tetragonal In5PdPr in P4/mmm was studied in r2SCAN meta-GGA (remark: 4f moments left out), where its magnetization M equals 0.00 Bohr magnetons per atom.
Within r2SCAN meta-GGA, monoclinic CuIrNd2 in P21/m (remark: 4f moments left out) is found to have a magnetization M of 0.00 Bohr magnetons per atom.
Cs2AuBr5 in I4mm was studied in r2SCAN+rVV10, where its magnetization M equals 0.00 Bohr magnetons per atom.
Within r2SCAN meta-GGA, TiIr in Pm-3m is found to have a magnetization M of 0.36 Bohr magnetons per atom.
Within r2SCAN+rVV10, cubic CSnZr3 in Pm-3m is found to have a magnetization M of 0.00 Bohr magnetons per atom.
DyCu4Hg in F-43m was studied in r2SCAN meta-GGA (remark: 4f moments left out), where its magnetization M equals 0.00 Bohr magnetons per atom.
tetragonal O10Ra4Zr3 in I4/mmm was studied in r2SCAN meta-GGA, where its magnetization M equals 0.00 Bohr magnetons per atom.
orthorhombic AsCa3N in Pnma was studied in r2SCAN+rVV10, where its magnetization M equals 0.00 Bohr magnetons per atom.
Within r2SCAN meta-GGA, Cu5Au6 in Immm is found to have a magnetization M of 0.00 Bohr magnetons per atom.
hexagonal Ge2Rh3Sr in P6/mmm was studied in r2SCAN+rVV10, where its magnetization M equals 0.00 Bohr magnetons per atom.
tetragonal GaNiV in P4mm was studied in r2SCAN meta-GGA, where its magnetization M equals 0.00 Bohr magnetons per atom.
Within r2SCAN+rVV10, α-Sr3(PO4)2 in R-3m is found to have a magnetization M of 0.00 Bohr magnetons per atom.
orthorhombic Hf2LiN3 in Immm was studied in r2SCAN meta-GGA, where its magnetization M equals 0.00 Bohr magnetons per atom.
Within r2SCAN+rVV10, ZnGa2SiSb4 in I-42m is found to have a magnetization M of 0.00 Bohr magnetons per atom.
In4Se5S in C2/m was studied in r2SCAN meta-GGA, where its magnetization M equals 0.00 Bohr magnetons per atom.
Within rev-vdW-DF2, orthorhombic AcTe3 in Cmcm is found to have a magnetization M of 0.00 Bohr magnetons per atom.
tetragonal ordered In0.75Ga0.25Bi in I-42m was studied in r2SCAN+rVV10, where its magnetization M equals 0.00 Bohr magnetons per atom.
Within r2SCAN+rVV10, tetragonal CuPS3 in P42/mnm is found to have a magnetization M of 0.00 Bohr magnetons per atom.
tetragonal GeMgMnO4 in P4122 was studied in r2SCAN+U, where its magnetization M equals 0.00 Bohr magnetons per atom.
hexagonal Ge3Hf3Ti2 in P63/mcm was studied in r2SCAN meta-GGA, where its magnetization M equals 0.00 Bohr magnetons per atom.
Within r2SCAN meta-GGA, tetragonal S4Ta in P4/mcc is found to have a magnetization M of 0.00 Bohr magnetons per atom.
Within r2SCAN+rVV10, trigonal HfMn2S6 in P-3m1 (remark: the magnetic order is undecided) is found to have a magnetization M of 0.67 Bohr magnetons per atom.
Within r2SCAN meta-GGA, orthorhombic BCoW in Pnma is found to have a magnetization M of 0.00 Bohr magnetons per atom.
Within HSE06 hybrid DFT, orthorhombic BeGeN2 in Pna21 is found to have a magnetization M of 0.00 Bohr magnetons per atom.
monoclinic O14PtSi2Sr8 in C2 was studied in r2SCAN meta-GGA, where its magnetization M equals 0.00 Bohr magnetons per atom.
Zr3Rh5 in Cmcm was studied in r2SCAN meta-GGA, where its magnetization M equals 0.00 Bohr magnetons per atom.
Within r2SCAN meta-GGA, cubic AsHfOs in F-43m is found to have a magnetization M of 0.00 Bohr magnetons per atom.
Within r2SCAN meta-GGA, trigonal CrGdO6Te in P-31c is found to have a magnetization M of 0.00 Bohr magnetons per atom.
Within r2SCAN meta-GGA, tetragonal K3NaSe8Sn3 in P4/nbm is found to have a magnetization M of 0.00 Bohr magnetons per atom.
Within r2SCAN+U, monoclinic Ge2KO6V in C2/c is found to have a magnetization M of 0.20 Bohr magnetons per atom.
Nb4Rh2Te13 in C2/m was studied in r2SCAN+D4, where its magnetization M equals 0.00 Bohr magnetons per atom.
Within r2SCAN meta-GGA, rhombohedral Li2O6WZr in R3 is found to have a magnetization M of 0.00 Bohr magnetons per atom.